compound; space group; system; functional; remark; result
(111) face of silicon with one hydrogen atom chemisorbed on each outermost atom; -; band of the Si-H stretch of SiH bonded to three Si (5 modes per cell) at the reacting site before the step Si-H* + Hf(NEtMe)4 → Si-Hf(NEtMe)3* + HNEtMe, in-plane cell area of 1.2 nm²; DFT (PBEsol); "not checked against measurements; rough, from few k-points"; total in-plane IR intensity per cell (both components added) 0.0 km/mol
aqueous conversion of [Al(C2H5NO2)(OH)(H2O)4]²⁺ (octahedral, singlet, ligand bound by 1 carboxyl O, protonated at amine N) to [Al(C2H5NO2)(OH)(H2O)3]²⁺ (trigonal bipyramidal, singlet, ligand bound by 1 carboxyl O, protonated at amine N); -; "balanced by liquid water; ligand, in any protonation state: glycinate"; LC-ωPBE-D3(BJ)/SMD//B3LYP-D4 with no outer waters; not checked against measurements; change in standard Gibbs free energy at 25 °C 17.3 kJ/mol
[AsCl3(H2O)] in water; -; see-saw coordination, S = 0 state; ωB97M-V/SMD//B3LYP-D4 with 12 explicit outer waters; -; summed IAO partial charge of the outer waters 0.08 e
amorphous In-Ga-Zn oxide (In:Ga:Zn = 3:2:1); -; "Ga atom (bonded to 4 O; to 5 O without the defect; 2.28 Å from the defect) at an O vacancy holding one H (charge +1; as H on metal; the missing O was bonded to 2 In and 2 Ga; nearest metals In at 2.0 Å, Ga at 2.3 Å, In at 2.3 Å, Ga at 2.4 Å and In at 2.9 Å)"; LAK on r2SCAN geometries; "such values missed their lab check; a learned potential made the glass"; ⁷¹Ga NMR quadrupolar coupling parameter C_Q -17.0 MHz
anatase TiO2; I41/amd, No. 141; N–N defect pair (N_O–N_O), charge +2, atom: N with 1 N at 1.24 Å and 3 Ti at 1.99 to 2.73 Å, part of the defect; HSE06 ΔSCF on r2SCAN geometries; such values missed their lab check; N 1s BE shift referenced to the nitrogen-on-oxygen defect with charge -1 4.47 eV
Al3Zr4; P6/mmm, No. 191; antisite Al on the Zr sublattice (Al_Zr), Zr site, Wyckoff position 2d; r2SCAN + defect scattering theory; not checked against measurements; "direction-averaged residual resistivity per atomic percent in the dilute limit 19.5 μΩ cm per at.%; a-axis residual resistivity per atomic percent in the dilute limit 26.8 μΩ cm per at.%; c-axis residual resistivity per atomic percent in the dilute limit 4.80 μΩ cm per at.%"
polar o-phase (Pca21) ZrO2 (010) film with 2 layers of metal ions and vacuum on both sides; -; polar axis along c, clean surfaces; r2SCAN+rVV10; "this method missed its lab check; the film left that phase as it relaxed, and what it became depends on the search"; interlayer relaxation between cation layers 1 and 2 relative to the bulk (numbered from the surface, averaged over both faces) 17.3 %
Sn(OtBu)4 adsorbed on bare Cu(111); -; 0.67 intact molecules per nm²; r2SCAN+rVV10; "partly dissociated, with a bond stretched by over 18%; at best metastable, as a reacted form is lower in r2SCAN+rVV10"; "Bader charge on the adsorbate (net, positive for electron loss) -0.76 e; ΔWF on adsorption -0.53 eV"
amorphous SiOC (9 at.% C, no H, modeled as Si42C10O64); -; one CO molecule, at rest in the lowest-energy site of one cell, centered 3.07 Å from the nearest atom of the pristine glass, shortest contact C–O 2.94 Å; r2SCAN+rVV10; "the glass is a bond-switching model; for the intact gas, which may also react with the glass"; "q_Bader(molecule) 0.01 e; molecular bond length 1.136 Å; largest single-atom displacement of the glass network 0.04 Å; strain energy E_strain of the host glass 0.01 eV"
antiparallel bilayer PtSe2 with AbC AcB stacking; -; anion sites in capitals, lowest plane first, at a biaxial strain of -2%; DFT-LDA; not checked against measurements; "VBM relative to the vacuum level above -5.115 eV; conduction-band minimum (CBM) measured from the upper-surface vacuum level -4.654 eV"
diamond-cubic Ge; Fd-3m; Li on Ge's site, charge -3, Li relaxed off the site, like an interstitial beside a vacancy, no free-carrier scattering; PBEsol (partly with r2SCAN force constants) + T-matrix and Boltzmann transport; "the same calculation in r2SCAN missed its lab check on dopants that give free carriers; rough, as its electronic state depends on the k-points; the host's gap nearly or wholly closes in this functional; rough, as a distortion around the defect is nearly unstable; the force constants are rough; sensitive to a small gap between the defect's levels"; "threshold defect concentration (10% decrease in lattice thermal conductivity κ_lat, 300 K) 2.9e+18 per cm³; threshold defect concentration (50% decrease in lattice thermal conductivity κ_lat, 300 K) 4.4e+19 per cm³"
amorphous HfO2 surface with OH at an areal density of 6.7 nm⁻²; -; "C atom (bonded to 3 H and C; one of 2 alike) of intact adsorbed acetylacetone (enol), adsorbed at an areal density of 0.84/nm²"; PBEsol ΔSCF on r2SCAN+rVV10 geometries; "its lab check passed, but had no case like this; one small patch, and a learned potential made the glass"; BE(C 1s) relative to E_vac of the surface prior to adsorption (single-line experimental calibration) 289.86 eV
wurtzite AlN; -; C replacing N (C_N), total magnetization (μB): 1 for q = 0, 0 for q = -1; DD-r2SCAN; "this level is far from its measurements; such values missed their lab check"; "vertical PL energy, conduction band electron captured by the defect at q = 0 3.55 eV; vertical excitation energy from the defect level to the CBM, initial charge state -1 5.22 eV; vertical luminescence energy for valence-band hole capture, initial defect charge -1 1.42 eV; E_abs for hole photoemission to the valence band from q = 0 (vertical) 3.10 eV"
AlCu (110); C2/m, No. 12; outer planes as cut: Al/Al/Al/Cu at depths of 0.0/0.5/0.9/1.4 Å, axes: 12.1 × 4.1 × 6.9 Å; r2SCAN+rVV10//rev-vdW-DF2; "not checked against measurements; the surface reconstructs far from this termination"; workfunction 4.34 eV
aqueous Si–N bond cleavage in Si(OH)3-N(SiH3)2 (Si3N4 cluster model) by H2O with the assistance of HF; -; with 3 extra explicit water molecules and 1 M etchant, via an associative route; B3LYP-D4/C-PCM; "this method missed its lab check; ωB97M-V's Si-N barriers are far below those from measured etch rates"; Gibbs energy change at 25 °C on going from the structure at the foot of the ωB97M-V barrier to the one at its top 79.3 kJ/mol
substitutional Ti on the Mo site next to Te vacancy in freestanding 2H-MoTe2 monolayer; -; -; hybrid DFT (HSE06); such values missed their lab check; "acceptor ionization energy (0/-) 0.69 eV; (0/-) acceptor level below the conduction band 0.88 eV; absolute (0/-1) transition level (vacuum level = 0) -4.53 eV; (-/2-) double acceptor level above the valence band 1.33 eV; (-/2-) double acceptor level below the conduction band 0.24 eV; absolute (-1/-2) transition level (vacuum level = 0) -3.89 eV"
ZnGaInO4; P2/m, No. 10; vacancy–H defect pair (V_In–H_i), Ga and Zn ordered in rows, charge -1, spin 1/2, on the In site with 6 O at a mean 2.19 Å, about Cs symmetry, nucleus: In with 6 O at 2.12 to 2.27 Å, 3.99 Å from the atom with the most spin, mean of 2 alike; PBEsol on HSE06 geometries; the isotropic part lacks core polarization; "A_iso(¹¹⁵In) -12.9 MHz; axial hyperfine parameter b for indium-115 (with A∥ = a + 2b) 0.16 MHz"
single gas-phase pair of neutral Be and N atoms; -; lowest-energy state found, ratio of the interatomic potential to the unscreened nuclear repulsion; scalar-relativistic r2SCAN; not checked against measurements; "screening function of the repulsive pair potential at 1.2 Å -0.000453; screening function of the repulsive pair potential at 1.3 Å -0.00357"
the reaction W(CH3)2* → W(CH3)* + CH3* on W(110); -; -; RPBE//rev-vdW-DF2; -; Ea from the adsorbed reactant 0.80 eV
zinc-blende GaAs; -; B replacing Ga (B_Ga), neutral, defect concentration 1 × 10²⁰ cm⁻³; HSE06 (partly with r2SCAN force constants) + T-matrix and Boltzmann transport; the same calculation in r2SCAN missed its lab check; "kL (T = 200 K) 47.9 W/mK; kL (T = 400 K) 25.3 W/mK; kL (T = 600 K) 17.1 W/mK"
bare Ru(0001) surface; -; "reaction Ru(tmm)(CO)3 → C7H5O3Ru* + H* (by C-H scission; Ru(tmm)(CO)3 = tricarbonyl(trimethylenemethane)ruthenium) at a full inhibitor layer of C6H6 (bound by C6H6 → C6H6*; 2.5 per nm²), in-plane cell area 1.57 nm², pressure of the gas 10 Pa"; transition-state theory on rev-vdW-DF2//r2SCAN+rVV10; "not checked against measurements; an inhibitor lifts off the surface, over an unknown barrier; from a constrained structure, not a true saddle; includes a rearrangement of the surface; the inhibitors move aside, over an unknown barrier; the top may be a constrained point on the way into the layer; with estimated vibrations"; "Arrhenius activation energy referenced to the adsorbed state at 250 °C 1.21 eV; log10 k_fwd (k_fwd in s⁻¹, adsorbed reactant) at 250 °C 0.4; lg(k_rev/s⁻¹), T = 250 °C -14.9; log10 of the reactive sticking coefficient at 250 °C -14.0"
Sc-doped m-HfO2 (space group P21/c), 6.25 cat.% Sc, with 1.56% compensating and 1.56% uncompensated vacancies on the O sites; -; fully relaxed, single Hf30Sc2O62 SQS; r2SCAN+rVV10; not checked against measurements; energy difference from the polar Pca2_1 phase, E − E(Pca2_1) -38.8 meV per formula unit
Mg adatom on free-standing graphene with a divacancy having 4 edge C atoms substituted by N; -; -; HSE06+rVV10 on r2SCAN+rVV10 geometries; the same calculation in r2SCAN+rVV10 missed its lab check; "E_bind at the most favourable binding site, free-atom reference, positive when bound 5.93 eV; energy at the global minimum site vs. adatom on the pristine sheet -5.76 eV"
O adlayer on the Si-terminated NiSi2(111) surface; -; in-plane cell area 1.15 nm²; rev-vdW-DF2; not checked against measurements; average formation energy per adsorbate at a coverage of 0.9 nm⁻², relative to gas-phase O2 -2.49 eV
Si dangling-bond defect of the Si_2O≡Si type near the interface of Al2O3 on Si(001); -; 0.6 Å into the Si from interface 2, the lower (001) face of Si against Al2O3, total charge 0, reaction: Si• + H2 → Si-H + H; r2SCAN+rVV10; "one path at one site in one model; the released atom ends up bonded, not free; the same calculation in HSE06 missed its lab check"; "formation energy of the initial state from the neutral dangling bond and gas-phase H2 -0.02 eV; TS energy referenced to the separated reactants, neutral dangling bond and gas-phase H2 0.87 eV; reaction energy at infinite separation of reactants and products 1.13 eV"
the reaction Ta(NH3)Br* → Ta(NH3)* + Br* on N-terminated ε-TaN(10-11); -; -; harmonic transition-state theory on RPBE//rev-vdW-DF2; -; "log10(k1/s⁻¹), forward step, T = 200 °C 9.7; log10(k1/s⁻¹), forward step, T = 300 °C 10.3; log10(k1/s⁻¹), forward step, T = 400 °C 10.7; log10 of the reverse rate coefficient in s⁻¹ per surface site at 300 °C, for unit coverages of the reacting species 11.5"
Mo((CH3)3CN)(N(CH3)2) adsorbed on Si-terminated tetragonal MoSi2(112); -; -; r2SCAN+rVV10//rev-vdW-DF2; the same calculation in rev-vdW-DF2 missed its lab check; ΔEf [Mo(s), CH4(g), NH3(g), H2(g) reference] 2.99 eV
RhLa; Cmcm, No. 63; at the r2SCAN equilibrium geometry, lattice constants ordered a < c < b; r2SCAN + SOC + Boltzmann transport with a constant mean free path; the same calculation in r2SCAN missed its lab check; "nH(295 K) from the magnitude of the mean Hall coefficient 1.11 ×10²² cm⁻³; μH/λ at 295 K (mean free path λ in nm) 1.88 cm²/(V s)"
F on O's site in amorphous Ga-Zn oxide (Ga:Zn = 5:1); -; at an O site originally bonded to Ga at 1.85 Å, Ga at 1.86 Å, Ga at 1.96 Å, Fermi level at the conduction band minimum, against ½F2 and ½O2; hybrid DFT (HSE06); "a learned potential made the glass; not checked against measurements; one site in one model; may include the glass's own relaxation"; "E^f (q = +1) 0.23 eV; E^f (q = -1) 0.56 eV"
OH⁻ + GaH(OH) fragmentation channel in DEA to gaseous GaH(OH)2; -; -; r2SCAN-D4//ωB97X-D3(BJ); not checked against measurements; 0 K thermochemical limit for the reaction 2.69 eV
gas-phase reaction e + RuCl4 → RuCl3 + Cl⁺ + 2e; -; -; ωB97M-V//ωB97X-D3(BJ); "not checked against measurements; a ground state's spin is unsure"; 0 K thermochemical limit for the reaction 15.38 eV
gaseous Al(acac); -; name: (acetylacetonato)aluminium; ωB97X-D3(BJ); -; "distance from central Al to ligand O 1.901 Å; θ(O–Al–O) 88 deg"